First-principles data

According to r2SCAN molecular dynamics, the recoil ejection of HfF from the surface of initially bare monoclinic HfO2(-111), then modified (O replaced by 2 F: 5.3 per nm²) (kick along the outward normal to the group HfF as a whole, which has 3 Hf-O and 4 Hf-F bonds to the surface and whose Hf lies 1.86 Å below the highest atom, 1.31 nm² cell at 0 K, one trajectory after a recoil of 20.54 eV) (remark: may be off, as the trajectory didn't conserve energy well) has a magnetic moment within the HfF's atomic spheres (at 113.55 fs) of 0.00 μB, a magnetic moment within the HfF's atomic spheres (at 142.77 fs) of 0.00 μB, a magnetic moment within the HfF's atomic spheres (at 171.8 fs) of 0.00 μB, a magnetic moment within the HfF's atomic spheres (at 198.38 fs) of 0.00 μB and a magnetic moment within the HfF's atomic spheres (at 234.59 fs) of 0.00 μB.